Computed values

monoclinic Rb₄HCl₂Br in P2/m, +1% uniaxial strain along [100] by G0W0+BSE -> spectral position of the lowest-energy bright exciton 5.126 eV, refractive index at 589 nm including excitonic effects 1.624